First-principles data

* V2MnGaO6 in R3: PET-OMat-S (machine-learned potential) (remark: doubtful: the cell and its end members may not have kept one structure) mixing enthalpy with respect to R32 VMnO$_3$ and R32 VGaO$_3$ -9.411 meV/atom